Relaxed structures from a DFT study of Nb on Pt's site at the coherent twin boundary on (111) in Pt (Fm-3m)

They can include metastable forms and reference structures, such as a clean host or a free molecule. Learned potentials proposed many of the starting structures, and made any amorphous part.

A guest at one site (NbPt191), relaxed in r2SCAN:
192
Lattice="8.3613 -4.8274 0 0 9.6548 0 0 0 36.4897" pbc="T T T"
Pt 5.549 -3.204 2.245
Pt 1.376 -0.794 2.207
Pt 4.166 -0.79 2.236
Pt 6.962 -0.824 2.236
Pt 0 1.589 2.207
Pt 2.812 1.623 2.245
Pt 5.594 1.614 2.236
Pt 1.399 4.003 2.236
Pt 4.195 4.037 2.236
Pt 6.985 4.033 2.207
Pt 0 6.408 2.245
Pt 2.768 6.442 2.236
Pt 6.966 -4.022 4.495
Pt 2.791 -1.612 4.521
Pt 5.569 -1.607 4.521
Pt 1.396 0.806 4.495
Pt 4.185 0.808 4.521
Pt 6.968 0.799 4.521
Pt 0 3.223 4.521
Pt 2.792 3.221 4.521
Pt 5.57 3.216 4.521
Pt 1.393 5.626 4.521
Pt 4.176 5.635 4.521
Pt 0 8.043 4.495
Pt 4.19 -2.419 6.802
Pt 6.972 -2.414 6.784
Pt 0 0 6.77
Pt 2.785 -0.003 6.784
Pt 5.574 0 6.793
Pt 1.39 2.414 6.784
Pt 4.171 2.408 6.802
Pt 6.966 2.417 6.784
Pt 0 4.838 6.802
Pt 2.787 4.827 6.793
Pt 5.576 4.824 6.784
Pt 1.396 7.244 6.784
Pt 5.576 -3.219 9.09
Pt 1.394 -0.805 9.083
Pt 4.181 -0.805 9.093
Pt 6.968 -0.803 9.093
Pt 0 1.609 9.083
Pt 2.785 1.608 9.09
Pt 5.573 1.609 9.093
Pt 1.393 4.024 9.093
Pt 4.18 4.022 9.093
Pt 6.968 4.023 9.083
Pt 0 6.439 9.09
Pt 2.788 6.436 9.093
Pt 4.18 -2.414 11.392
Pt 6.968 -2.415 11.388
Pt 0 0 11.385
Pt 2.786 0 11.388
Pt 5.574 0 11.392
Pt 1.393 2.413 11.388
Pt 4.181 2.414 11.392
Pt 6.969 2.415 11.388
Pt 0 4.827 11.392
Pt 2.787 4.827 11.392
Pt 5.575 4.828 11.388
Pt 1.393 7.242 11.388
Pt 6.968 -4.023 13.658
Pt 2.787 -1.609 13.659
Pt 5.575 -1.609 13.66
Pt 1.393 0.804 13.658
Pt 4.18 0.804 13.66
Pt 6.968 0.805 13.66
Pt 0 3.218 13.659
Pt 2.787 3.218 13.66
Pt 5.575 3.219 13.659
Pt 1.394 5.633 13.66
Pt 4.181 5.632 13.66
Pt 0 8.046 13.658
Pt 5.574 -3.218 15.933
Pt 1.393 -0.805 15.932
Pt 4.181 -0.805 15.933
Pt 6.968 -0.805 15.933
Pt 0 1.609 15.932
Pt 2.787 1.609 15.933
Pt 5.574 1.609 15.933
Pt 1.393 4.023 15.933
Pt 4.181 4.023 15.933
Pt 6.968 4.023 15.932
Pt 0 6.437 15.933
Pt 2.787 6.437 15.933
Pt 4.181 -2.414 18.208
Pt 6.968 -2.414 18.208
Pt 0 0 18.208
Pt 2.787 0 18.208
Pt 5.574 0 18.208
Pt 1.393 2.413 18.208
Pt 4.181 2.414 18.208
Pt 6.968 2.414 18.208
Pt 0 4.827 18.208
Pt 2.787 4.827 18.208
Pt 5.574 4.827 18.208
Pt 1.393 7.241 18.208
Pt 6.968 -4.023 20.484
Pt 2.787 -1.609 20.483
Pt 5.574 -1.609 20.482
Pt 1.393 0.805 20.484
Pt 4.181 0.805 20.482
Pt 6.968 0.805 20.482
Pt 0 3.218 20.483
Pt 2.787 3.218 20.482
Pt 5.574 3.218 20.483
Pt 1.393 5.632 20.482
Pt 4.181 5.632 20.482
Pt 0 8.046 20.484
Pt 5.575 -3.219 22.756
Pt 1.393 -0.804 22.758
Pt 4.18 -0.804 22.755
Pt 6.968 -0.805 22.755
Pt 0 1.609 22.758
Pt 2.787 1.609 22.756
Pt 5.575 1.609 22.755
Pt 1.394 4.022 22.755
Pt 4.181 4.023 22.755
Pt 6.968 4.023 22.758
Pt 0 6.437 22.756
Pt 2.787 6.437 22.755
Pt 4.181 -2.414 25.023
Pt 6.969 -2.415 25.027
Pt 0 0 25.031
Pt 2.786 0 25.027
Pt 5.574 0 25.023
Pt 1.393 2.413 25.027
Pt 4.18 2.414 25.023
Pt 6.968 2.415 25.027
Pt 0 4.828 25.023
Pt 2.787 4.827 25.023
Pt 5.575 4.827 25.027
Pt 1.393 7.242 25.027
Pt 6.968 -4.023 27.333
Pt 2.785 -1.608 27.325
Pt 5.573 -1.609 27.323
Pt 1.394 0.805 27.333
Pt 4.181 0.805 27.323
Pt 6.968 0.803 27.323
Pt 0 3.216 27.325
Pt 2.788 3.219 27.323
Pt 5.576 3.219 27.325
Pt 1.393 5.631 27.323
Pt 4.18 5.633 27.323
Pt 0 8.046 27.333
Pt 4.171 -2.408 29.613
Pt 6.966 -2.417 29.632
Pt 0 0 29.645
Pt 2.785 0.003 29.632
Pt 5.574 0 29.623
Pt 1.396 2.41 29.632
Pt 4.19 2.419 29.613
Pt 6.972 2.414 29.632
Pt 0 4.817 29.613
Pt 2.787 4.827 29.623
Pt 5.576 4.831 29.632
Pt 1.39 7.241 29.632
Pt 5.57 -3.216 31.894
Pt 1.396 -0.806 31.92
Pt 4.185 -0.808 31.895
Pt 6.968 -0.799 31.895
Pt 0 1.611 31.92
Pt 2.791 1.612 31.894
Pt 5.569 1.607 31.895
Pt 1.393 4.028 31.895
Pt 4.176 4.02 31.895
Pt 6.966 4.022 31.92
Pt 0 6.432 31.894
Pt 2.792 6.434 31.895
Pt 6.985 -4.033 34.209
Pt 2.812 -1.623 34.17
Pt 5.594 -1.614 34.179
Pt 1.376 0.794 34.209
Pt 4.166 0.79 34.179
Pt 6.962 0.824 34.179
Pt 0 3.247 34.17
Pt 2.768 3.213 34.179
Pt 5.549 3.204 34.17
Pt 4.195 5.618 34.179
Pt 1.399 5.651 34.179
Pt 0 8.066 34.209
Pt 4.181 -2.414 36.453
Pt 6.983 -2.441 36.453
Nb 0 0 36.453
Pt 2.756 0 36.453
Pt 5.574 0 36.453
Pt 1.378 2.387 36.453
Pt 4.181 2.414 36.453
Pt 6.983 2.441 36.453
Pt 0 4.827 36.453
Pt 2.787 4.827 36.453
Pt 5.605 4.827 36.453
Pt 1.378 7.268 36.453
